non-crystalline InGaZnO$_4$ formed by cooling at 3 kelvin per picosecond, In atom (neighbours O at 2.07, 2.08, 2.14, 2.21, 2.38 and 2.38 Å; nearest metal Zn at 3.07 Å; 2.69 Å from the defect) at interstitial H (charge +1; as a hydroxyl; nearest metals Ga at 2.5 Å, Ga at 2.5 Å, In at 2.7 Å, In at 2.7 Å and In at 3.0 Å) by r²SCAN (remark: such values missed their lab check, which had only other elements; a learned potential made the glass) => quadrupole coupling C_Q of ¹¹⁵In 291 MHz, field-gradient asymmetry η 0.28